Ba3In4Bi4(0 1 3) surface in Immm, no. 71 / r²SCAN+rVV10 / surface energy γ 0.5 J/m²
osarsite (OsAsS), (0 0 1)-oriented surface / r²SCAN+rVV10 / surface energy γ 1.7 J/m²
BaWN3(1 0 -1) surface in P21/c, no. 14 / r²SCAN / surface energy γ 0.9 J/m²
Hf4BN2(2 0 -1) surface in C2/m, no. 12 / r²SCAN / surface energy γ 2.1 J/m²
K2NaFeO3(1 1 1) surface in Cmme, no. 67 / r²SCAN (remark: may be polar) / surface energy γ 0.7 J/m²
NaSr2Nb2O7(0 0 1) surface in I4/mmm, no. 139 / r²SCAN / surface energy γ 0.8 J/m²
inverse Heusler Fe2CoSi(1 1 0) surface / PBEsol / surface energy γ 2.6 J/m²
TlScTe2(0001) surface in R-3m, no. 166 / r²SCAN (remark: may be polar) / surface energy γ 0.6 J/m²
UNiGa5(0 0 1) surface in P4/mmm, no. 123 / r²SCAN / surface energy γ 1.4 J/m²
aragonite (calcium carbonate), (1 0 1)-oriented surface / r²SCAN+rVV10 / surface energy γ 0.7 J/m²; vs lab value: CaCO3 (R-3c): surface energy 0.23 J/m² (single crystal, (101) face, low temperature, cleavage)
GeI2Cl in C2/m, (33-1) surface / r²SCAN+rVV10 / surface energy γ 0.1 J/m²
ZrBeB(20-23) surface in P63/mmc, no. 194 / r²SCAN / surface energy γ 2.6 J/m²